Calculated properties

r2SCAN with semicore states run on InGaZnO4 (amorphous, low density, 4.75 g/cm³), Zn atom (bonded to 4 O at 1.91 to 1.99 Å), non-defective cell, melt-quench realization 3 (remark: such values missed their lab check; a learned potential made the glass; the sign means little, as η is near 1) finished: ⁶⁷Zn quadrupole coupling C_Q (eQV_zz/h) = 22.9 MHz
ωB97M-V//ωB97X-D3(BJ) run on gas-phase dissociation TiF(NMe2)⁻ → TiF⁻ + NMe2 (remark: not checked against measurements) finished: reaction energy for dissociation at 0 K = 3.13 eV
harmonic transition-state theory on RPBE//rev-vdW-DF2 run on reaction Ru(PhEt)(chd)* + O* → Ru(cyclo[C(CH2CH2)CHCHCHCHCH])(chd)* + OH* on Ru(10-15), PhEt: ethylbenzene, chd: 1,3-cyclohexadiene (remark: a bond is so stretched that an adsorbate may be little more than its pieces; the barrier may be far too high, as the path may not begin at the reactant's lowest pose) finished: log₁₀(k_1/s⁻¹), forward step, per site with θ = 1 for each adsorbed reactant, T = 200 °C = -13.1, log₁₀(k_1/s⁻¹), forward step, per site with θ = 1 for each adsorbed reactant, T = 300 °C = -8.7, log₁₀(k_1/s⁻¹), forward step, per site with θ = 1 for each adsorbed reactant, T = 400 °C = -5.7, base-10 logarithm of the per-site reverse rate constant in s⁻¹ at 300 °C and unit coverages = -2.9
r2SCAN+rVV10 run on tetragonal (P42/nmc) ZrO2 with Be on 3.12% of the cation sites and compensating vacancies on 1.56% of the O sites, clamped to the polar phase's (001) plane at +2% biaxial strain, in its own lowest orientation, one quasi-random Zr31BeO63 cell (remark: not checked against measurements; the tetragonal cell is distorted, and is tetragonal only on average) finished: ⟨ε_∞⟩ = 4.85
rev-vdW-DF2 run on amorphous SiO2 slab bearing 4.1 OH per square nanometer of surface, band of the umbrella of CH3 bonded to Si (2 modes per cell) at the reacting site after the step O-H* + O-SiMe2(NMe2)* → (O)2SiMe2* + HNMe2 (earlier: SiMe2(NMe2)2 binds at O-H and loses NMe2 as HNMe2), 1.5 nm² supercell (remark: not checked against measurements; one small patch, and a learned potential made the glass; the product may have lower forms) finished: I_IR per cell (E ⊥ surface) = 28 km/mol
binary-encounter-Bethe (BEB) theory on Hartree-Fock orbitals with an ωB97M-V threshold run on gaseous MoO2(Me-amd)2, name: bis(N,N'-dimethylacetamidinato)dioxomolybdenum (remark: not checked against measurements; Hartree-Fock's electronic state may differ from DFT's) finished: peak total electron-impact ionisation cross-section = 33.6 Å², electron ionization (EI) cross-section peak energy = 82 eV
PBE0-D3(BJ)/SMD//B3LYP-D4 with 12 explicit outer waters run on aqueous half-reaction [MoO(OH)4]⁻ + H2O + H⁺ + e⁻ ⇌ [Mo(OH)5(H2O)]⁻ (remark: the method's mean absolute error on like measurements is 0.19 V) finished: E°_red (vs. SHE) = -0.55 V
PBEsol run on perovskite SrTiO3 with 3 Ba for Sr in 4 formula units, lowest arrangement found, (111) film at +2% biaxial strain, space group Pm, pseudocubic axes a ≤ b ≤ c (remark: the same calculation in PBEsol on the r2SCAN+rVV10 structure missed its lab check; for one orientation of the dopants) finished: optical dielectric constant ε_opt (E ∥ a) = 5.74, optical dielectric constant along the b axis = 5.72, optical permittivity ε_∞ along c = 5.72
r2SCAN run on Ti at the Rh(111)/α-Al2O3(0001) coincidence interface with Al-terminated α-Al2O3, areal solute density 1/0.75 nm⁻², commensurate 3:1 surface cells, θ = 30°, ε(Al2O3) = -2.2%, -2.2% (remark: not checked against measurements; an idealized interface, with no sites tried inside the Al2O3; the cell's two interfaces act on each other across the thin layer; the host has moments that may be an artifact) finished: minimum segregation energy over all sites, relative to a substitutional site in bulk Rh (negative if bound) = -0.39 eV
r2SCAN+rVV10 run on NH2/H-terminated GaN(10-10) (one NH2 per surface Ga, one H per surface N), reaction N-GaMe2* + NH2 → N-GaMe(CH2)* + NH3 (hydrogen abstraction by a radical; following N-H* + GaMe3 → N-GaMe2* + CH4; the grafted Ga is bonded to one N and one NH2 of the surface), 0.99 nm² surface cell finished: change in zero-point energy from the adsorbed initial state to the transition state = -0.04 eV, ΔZPE‡ relative to the separated reactants = -0.01 eV, ΔZPE (separated reactants → separated products) = 0.05 eV
B2GP-PLYP-D3(BJ)//ωB97X-D3(BJ) run on the gas-phase dissociation MoSF4 → MoF4 + S (remark: not checked against measurements) finished: bond dissociation energy D_0 = 4.11 eV
scalar-relativistic PBE0 run on two-atom system of uncharged Si and K in free space, state: lowest found, energy reference: free atoms (remark: not checked against measurements) finished: two-body interaction energy at 1 Å separation = 82.41 eV, two-body interaction energy at 1.1 Å separation = 54.50 eV, two-body interaction energy at 1.2 Å separation = 36.07 eV, two-body interaction energy at 1.3 Å separation = 24.12 eV, two-body interaction energy at 1.4 Å separation = 16.39 eV, two-body interaction energy at 1.5 Å separation = 11.32 eV
optB88-vdW//rev-vdW-DF2 run on N2H4 on acac-precovered Rh(111) (1.3 acac/nm²), 1.57 nm² cell, acac: acetylacetonate (remark: the same calculation in rev-vdW-DF2 missed its lab check on clean surfaces) finished: ΔE_ads (negative for stable adsorption) = -1.78 eV
a mean-field microkinetic model on rev-vdW-DF2 (worse than guessing on published processes) run on two-step iridium thermal ALD on an Ir(111) substrate with an IrCl(CO)3–AlH3(N(CH3)3) pulse sequence, doses: 10 Pa for 2 s then 100 Pa for 10 s, with 5 s purges (remark: this model missed its lab check; the model has no sink for the precursor's carbon, so any that stays limits growth; unlimited, CVD-like growth from an endless supply of gas, off the film's composition, with solid C favoured; the co-reactant alone keeps depositing its own metal) finished: net growth per cycle of iridium at a deposition temperature of 300 °C = 97 atoms/nm², net growth per cycle of iridium at a deposition temperature of 400 °C = 250 atoms/nm²
a collision-limit estimate on r2SCAN-D4//PBE0-D3(BJ) run on gas-phase reaction SeH(OMe) → SeH + OMe (remark: not checked against measurements) finished: upper-bound log10 k(p→∞) at 200 °C, with k in s⁻¹ = -4.3, upper-bound log10 k(p→∞) at 300 °C, with k in s⁻¹ = -0.5, upper-bound log10 k(p→∞) at 400 °C, with k in s⁻¹ = 2.1
a collision-limit estimate on ωB97M(2)//PBE0-D3(BJ) run on gas-phase reaction LaCp2(OtBu) → LaCp2 + OtBu (remark: not checked against measurements) finished: upper-bound log10 k(p→∞) at 200 °C, with k in s⁻¹ = -35.5, upper-bound log10 k(p→∞) at 300 °C, with k in s⁻¹ = -26.2, upper-bound log10 k(p→∞) at 400 °C, with k in s⁻¹ = -19.6
a mean-field microkinetic model on r2SCAN+rVV10//rev-vdW-DF2 (worse than guessing on published processes) run on thermal ALD of MoSi2 on Si-terminated hexagonal MoSi2(10-11) from MoO2Cl2, then SiCl4, then H2, doses: 10 Pa for 2 s then 100 Pa for 10 s then 100 Pa for 10 s, with 5 s purges (remark: this model missed its lab check; some by-products' volatility is assumed; saturation is unsure, as dense layers rebuild the surface; no growth of MoSi2, with solid SiO2 favoured; that may be false, as this functional puts deposition too far uphill; not yet steady) finished: net growth per cycle of molybdenum at a deposition temperature of 200 °C = 0.00 atoms/nm², net growth per cycle of silicon at a deposition temperature of 200 °C = 0.00 atoms/nm²
optB88-vdW//rev-vdW-DF2 run on CH3C(CH)N adsorbed on Al/Ni-terminated NiAl(110) (remark: the same calculation in rev-vdW-DF2 missed its lab check) finished: reaction energy to form it from the gases CH4, NH3 and H2 = 3.06 eV
HSE06 on r2SCAN+rVV10 geometries run on wz-GaN:Zn,Si with 25% Zn and 25% Si as percentages of all cation sites, zero pressure, one Ga24Zn12Si12N48 SQS (remark: this method missed its lab check) finished: computed band gap E_g (counting any defect levels) = 2.73 eV
vdW-DF2 run on TiN(111) with 1 ML NH on the next N sites and adsorbed CO, undissociated, 1.08 molecules/nm² (remark: an idealized termination; a bond of the surface opens) finished: minimum C-N distance between adsorbate C and surface N = 1.22 Å
transition-state theory on r2SCAN+rVV10 run on amorphous HfO2 with 6.7 OH per nm², reaction C6H6N* + H2 → aniline + H* at a full inhibitor layer of aniline (bound by aniline + OH* → C6H6N* + H2O; 4.2 per nm²), 1.19 nm² cell, gas at 10 Pa (remark: this method missed its lab check on layers' densities and losses; a lower path may exist; one patch of a glass that a learned potential made) finished: Arrhenius activation energy of the reaction from the adsorbed state at 250 °C = 1.01 eV, log10 of the forward prefactor in s⁻¹ at 250 °C, with the adsorbed state as the initial state = 11.7, lg(k/s⁻¹) for the reaction starting from the adsorbed state, 250 °C = 2.0, log10 of the fraction of impinging molecules that react at 250 °C = -13.1
LDA run on monoclinic P21/c ZrO2 with 3.12% cation-site Ba doping and 1.56% of O sites vacant for charge compensation, coherent with the (001) plane of the polar phase at -2% biaxial strain, in its own most stable orientation, one SQS supercell (Zr31BaO63) (remark: not checked against measurements) finished: mean static dielectric constant at fixed strain = 18.9, static κ normal to the film at fixed strain, long axis out-of-plane, 2-fold axis in-plane = 16.3, ⟨ε_∞⟩ = 5.32, lowest principal clamped static permittivity ε^S = 16.0, second-largest principal static permittivity at constant strain = 19.8, largest eigenvalue of the static dielectric tensor at fixed strain = 20.8
HSE06 run on polar orthorhombic (Pca21) ZrO2 with Gd on 6.25% of the cation sites and Ta on 6.25% of the cation sites, stress-free, one quasi-random Zr28Gd2Ta2O64 cell (remark: not checked against measurements; 4f levels left out) finished: computed band gap E_g (counting any defect levels) = 5.32 eV
r2SCAN+rVV10 run on phosphorus-doped oxide (PSG) with 1 P per 8 Si (Si32P4O74 cell), reaction Si-O + NH3 → Si-NH2 + H-O of one molecule with one Si-O bond, at one 1.63 Å bond picked for a low transition state and for a low product, with the attacked Si bonded to 4 O, and the leaving O to 1 P and 1 Si at an angle of 155° to the bond (remark: this method missed its lab check on reaction energies; the glass is a bond-switching model) finished: reaction energy relative to the gas-phase molecule and the pristine glass (negative = exothermic) = -0.31 eV